{"formula": "θ-TaN(0001), with a full layer of NH in the places of the next N", "case": "Ta atom (in Cl3H2NTa; bonded to N and 3 Cl, and to N of the surface) of the adsorbed product of the step N-TaCl4* + NH2 → N-TaCl3(NH2)* + Cl (earlier: TaCl5 binds at N-H and loses Cl as HCl), surface coverage 1.12 nm⁻²", "xc": "RPBE ΔSCF on r²SCAN+rVV10 geometries", "remark": "its lab check passed, but had no case like this; an idealized termination; the slab is probably too thin, so it may be 0.4 eV off; its calibration, in a metal, may not carry over; the product may have lower forms; less sure for a transition metal in a compound", "E_B(Ta 4f7/2) (E_F = 0, calibrated to one experimental line) [eV]": 24.39}